1. h-BN (P63/mmc), O on N's site next to interstitial H, at the measured lattice, charge 0, atom: O with 3 B at 1.43 to 1.72 Å, part of the defect: r²SCAN ground-state Bader charge of O -1.60 e
2. zinc-blende GaP (F4̄3m), pair made of a Si-on-Ga substitution and a missing Ga atom, charge -2, Cs symmetry, local vibrational mode: the 4th highest of 4, mostly of atoms other than the defect's Si, in a phonon gap: r²SCAN mode KE fraction on one P (2.23 Å from defect Si) 0.23, fraction of the mode's kinetic energy on a nearby P atom (larger contribution of 2 such atoms) 0.14, normalised kinetic energy distribution (KED) weight of the P atom contributing less to the mode out of 2 nearby 0.07, fraction of the mode's kinetic energy on a nearby Ga atom 0.06, kinetic energy fraction of the mode localized on the larger contributor of the 2 P neighbors at 2.31 Å from the defect Si 0.03, lesser of the fractional contributions to the mode kinetic energy from the 2 P neighbours 2.31 Å away from the Si of the defect 0.03
3. Ta₅N₆ (P6₃/mcm), Cd-on-Ta substitution, energetically preferred site among the inequivalent ones: optB86b-vdW on r2SCAN geometries (remark: not checked against measurements) Cd impurity formation energy, referenced to bulk Cd and bulk Ta 3.47 eV
4. clean Rh(111), reacted SiH3(NEt2) (split into C4H10NSi (on Rh) and 3 × H (on Rh)), coverage 1.01 × 10¹⁴ cm⁻²: r2SCAN on r2SCAN+rVV10 geometries (remark: other products may be lower) electron work function (EWF) with adsorbate 4.17 eV
5. Nb/graphene (single adatom), no chemical reaction with the support: GGA-PBEsol (remark: the same calculation in r2SCAN+rVV10 missed its lab check; the program warned about an electronic state) energy gain on adsorption of an isolated atom, E(slab) + E(free atom) − E(adatom/slab) 1.99 eV
6. bare Co(0001), N atom (bonded to N, and to 3 Co of the surface) of intact adsorbed N2O, coverage 1.19 per nm²: RPBE ΔSCF on r2SCAN+rVV10 geometries (remark: not checked against measurements; at best metastable, as a reacted form is lower) N 1s XPS BE shift (ref. N bonded to N in N₂O gas, adsorbate-free surface WF added) -5.66 eV
7. a shorted capacitor of polar (Pca21) ZrO2 (001) between W(110) electrodes, 8 cation planes thick, bcc W strained to fit the film, abrupt single-domain model, polarization counted from cubic fluorite, with 1/2 O added and 1/2 H added for each outermost cation at its top interface, polarized toward the top interface: PBEsol on r2SCAN+rVV10 geometries (remark: not checked against measurements; includes any change in the interface's reconstruction) energy change from the stoichiometric interface relative to O₂ and H₂ at 0 K, uncorrected -4.27 eV per OH added
8. InF₃ + BCl₃ → InClF₂ + BCl₂F (gas-phase ligand exchange): r2SCAN-D4//ωB97X-D3(BJ) (remark: not checked against measurements) reaction enthalpy ΔHr (298 K) -120.0 kJ/mol
9. clean TiN(100), surface N atom (bonded to 5 Ti, and to Ti of the adsorbate; level with the adsorbate-free surface's top heavy atom) beside intact adsorbed TiF4, coverage 0.86 × 10¹⁴ cm⁻²: RPBE ΔSCF on r2SCAN+rVV10 geometries (remark: its lab check passed, but had no case like this) N 1s binding energy (referenced to the Fermi level, calibrated to one measured line) 397.63 eV, N 1s CLS relative to the substrate component 0.41 eV
10. B on Si's site with added H near the interface of SiO2 on Si(001), 7.8 Å into the Si from interface 1: HSE (remark: one site in one model; one charge is only metastable; the passivant doesn't stay bonded at the defect; this method missed its lab check) trap energy ET − EV for the -1/-2 transition, referenced to the Si valence band 1.46 eV
11. amorphous InGaZnO4, O atom (neighbours Ga at 1.91 Å (which has 3 O), Zn at 1.97 Å (4 O), In at 2.20 Å (6 O), Zn at 2.24 Å (5 O); 2.88 Å from the defect) at an O vacancy holding one H (charge -1; as H on metal; the missing O was bonded to 1 In, 1 Ga and 1 Zn; nearest metals Zn at 1.7 Å, In at 1.9 Å, Ga at 2.3 Å, Ga at 2.6 Å and Ga at 3.1 Å): LAK on r2SCAN geometries (remark: such values missed their lab check; a learned potential made the glass; it may ionize in a larger cell; metals trap two of the electrons, and in HSE06 such forms are almost never as stable as charge +1) ¹⁷O QCC (C_Q) -1.39 MHz, electric field gradient asymmetry parameter 0.80
12. MgZn₃Se₄ (P4̄3m), Ir-on-Mg substitution, ordered alloy: r²SCAN (remark: the spin is unsure) no. of unpaired e⁻ (charge +3) 0.0, no. of unpaired e⁻ (charge +2) 1, no. of unpaired e⁻ (charge +1) 2, no. of unpaired e⁻ (charge 0) 3, no. of unpaired e⁻ (charge -1) 2, on-site magnetic moment of Ir in the +2 charge state, integrated over the PAW sphere 0.51 μB